First-principles data

CHCCH/Cu(111) | rev-vdW-DF2 | shortest adsorbate-to-substrate C–Cu bond distance: 1.99 Å | intra-adsorbate C–H bond length: 1.09 Å | d_C–C of the adsorbed species: 1.34 Å